Sc2Ni4Pd2B (No. 123) was studied in r2SCAN, where its shortest Ni–B distance equals 1.91 Å, its shortest Ni–Pd distance equals 2.69 Å and its shortest Sc–Ni distance equals 2.69 Å. Within r2SCAN+rVV10, Tl2ScNpS4 (No. 10) is found to have a shortest Sc–S distance of 2.61 Å, a shortest Np–S distance of 2.77 Å and a shortest Tl–S distance of 3.14 Å. Pd8GeTe2 (No. 12) was studied in r2SCAN, where its shortest Pd–Ge distance equals 2.54 Å and its shortest Pd–Te distance equals 2.64 Å. Zr4AuGe (No. 124) was studied in r2SCAN, where its Au–Au nearest-neighbor distance equals 2.76 Å, its Ge–Ge nearest-neighbor distance equals 2.76 Å and its shortest Zr–Ge distance equals 2.86 Å. PbMgNiO4 (No. 74) was studied in r2SCAN+U, where its shortest Mg–O distance equals 1.99 Å, its shortest Ni–O distance equals 2.09 Å and its shortest Pb–O distance equals 2.13 Å. MgSc2Zr3N6 (No. 12) was studied in r2SCAN, where its shortest Zr–N distance equals 2.23 Å, its shortest Sc–N distance equals 2.26 Å and its shortest Mg–N distance equals 2.27 Å. Within r2SCAN, Am3Si2B6O16 (P-1) is found to have a shortest B–O distance of 1.34 Å, a shortest Si–O distance of 1.62 Å and a shortest Am–O distance of 2.56 Å. Within r2SCAN, Sr3BCNCl2 (No. 62) is found to have a shortest B–N distance of 1.36 Å, a shortest B–C distance of 1.44 Å, a shortest Sr–N distance of 2.54 Å, a shortest Sr–C distance of 2.69 Å and a shortest Sr–Cl distance of 2.98 Å.